Calculated properties

Formula & Functional & Remark & Breaking Ni-Cl bond distance at the TS [Å] & d(Al–Cl) at the transition state for the incipient bond [Å] & net Bader charge of the adsorbate at the transition state [e] & ZPE correction to the forward barrier [eV] \\
\hline
reaction of adsorbed Al(CH$_3$CH(CH$_2$)CH$_3$)2 with adsorbed NiCl$_2$ to give adsorbed Al(CH$_3$CH(CH$_2$)CH$_3$)2Cl and NiCl on the Al/Ni-terminated (110) surface of NiAl & rev-vdW-DF2 & the saddle has no imaginary mode on a rigid slab & 3.04 & 3.60 & -1.26 & 0.00 \\